DFT results

DFT-r2SCAN run on MgO [Fm-3m, no. 225], [110] tensile deformation with full transverse and shear relaxation (remark: past the first instability in r2SCAN) finished: minimum Mg–O distance at maximum stress among atoms that are neighbors in the unstrained crystal = 1.95 Å, maximum Mg–O bond length at peak stress (bonds as defined in the unstrained crystal) = 2.43 Å
PBE0-D3(BJ) run on gaseous Mg(acac)2(OH2), acac: acetylacetonato finished: d_min(Mg-O), central atom to ligand = 1.968 Å, d_max(Mg-O), center to ligand = 2.122 Å, IAO atomic charge at the Mg center = 1.65 e, QTAIM atomic charge q(Mg) at the central atom = 1.77 e